1. Cu2CdSiTeS3 (Pmn21): r2SCAN meta-GGA net magnetic moment 0.00 μB/atom
2. CsNaTe (P4/nmm, tetragonal): derived from AMSET without the carriers' screening of phonons (r2SCAN's bands fitted to HSE06's, with spin-orbit coupling), and from the phonons' Boltzmann equation (r2SCAN+rVV10) peak figure of merit with holes at 600 K for the lattice scaled from 300 K 0.089